| compound | symmetry | system | theory | remark | ΔE_f [eV per atom] | experimental value |
|---|---|---|---|---|---|---|
| Ti2TaVS8 | Cmm2 | - | PBEsol | - | -1.09 | - |
| Hf5VC4 | P-3m1 | - | PBE | doubtful: it includes the strain energy of another functional's geometry | -0.61 | - |
| luberoite (Pt5Se4) | - | - | AM05 | doubtful: it includes the strain energy of another functional's geometry | -0.29 | formation enthalpy -265.4 kJ/mol (298 K) |
| Ca2BiTaO6 | I4/m | - | PBE | - | -2.44 | - |
| Ba3HfNb2O9 | P4/mmm | - | LAK | doubtful: it includes the strain energy of another functional's geometry | -3.29 | - |
| Hf2ZrS5Se | P3m1 | - | PET-MAD-S 1.6 (machine-learned potential) | doubtful: it includes the strain energy of another functional's geometry | -1.77 | - |
| W3ZrSi5 | Cm | - | r2SCAN | - | -0.19 | - |
| Gd4N2Se3 | Pnnm | - | PBE+U | - | -1.98 | - |
| Co3PbN | Pm-3m | - | PBEsol | - | 0.11 | - |
| HfTa2Nb2C5 | Cm | - | r2SCAN | doubtful: it includes the strain energy of another functional's geometry | -0.81 | - |
| AlB3N4 | C2/m | - | LDA | doubtful: it includes the strain energy of another functional's geometry | -1.20 | - |
| RePdAs | P31m | - | LAK | doubtful: it includes the strain energy of another functional's geometry | 0.43 | - |
| ordered Hf0.5Zr0.5O2 | P-4m2 | - | r2SCAN | doubtful: it includes the strain energy of another functional's geometry | -3.82 | - |
| SrPbY4O8 | Amm2 | - | PBE | - | -3.03 | - |
| ordered MoS1.5Se0.5 | P3m1 | - | rev-vdW-DF2 | - | -0.94 | - |
| Ga2AlAs3 | Cm | Cm order with 44% unlike pairs | PBEsol | doubtful: it includes the strain energy of another functional's geometry | -0.35 | - |
| VSnTiSe6 | P3m1 | - | PBE | doubtful: it includes the strain energy of another functional's geometry | -0.63 | - |
| DyFe3B | Imma | - | PBE | - | -0.15 | - |
| PtCoNi2Si4 | Pm | - | SevenNet-0 (machine-learned potential) | doubtful: it relaxed to a cell whose proportions differ from the given one's by over 8% | -0.58 | - |
| Lu5Cr2B2C5 | Cmmm | - | PBE | - | -0.23 | - |
| Ba4Bi2PN | Amm2 | - | r2SCAN | - | -0.79 | - |
| BaSnO2S | P4mm | - | PBE | - | -1.74 | - |
| NbWAl10 | P312 | - | PET-OMat-S (machine-learned potential) | - | -0.19 | - |
| AuInSe2 | P3m1 | - | PBE | - | -0.27 | - |
| Al2TaCo3 | Cm | - | r2SCAN | doubtful: it includes the strain energy of another functional's geometry | -0.15 | - |
| Mg4ZrSnO8 | P2/m | - | PBEsol | - | -2.69 | - |
| NbSiC2 | P-4m2 | - | PET-OMat-S (machine-learned potential) | - | 0.20 | - |
| Zn2Sn2GeO8 | C2/m | - | MACE-MPA-0 (machine-learned potential) | - | -1.68 | - |
| Zr3TaTi4Si8 | Pmm2 | - | MACE-MPA-0 (machine-learned potential) | - | -0.50 | - |
| LiAg2Al2 | P4/nmm | - | SevenNet-l3i5 (machine-learned potential) | - | -0.06 | - |
| GaFeO3 | Pm-3m | - | PBEsol | - | -0.95 | - |
| Re3CuZn4 | Im-3m | - | PBE | - | 0.46 | - |